First-principles data

Compound & Space group & System & Theory & Remark & Result \\
\hline
Ba2SrTeO6 & R-3 & Na substituting for Ba, 1 in 8 & r²SCAN & doubtful: the result may have an error that comes from the set-up or the analysis & ⟨d⟩ from the doped site to its 9 NNs 2.949 Å \\
La2SbSe & R-3m, no. 166 & - & r²SCAN & - & formation energy per atom -1.90 eV/atom \\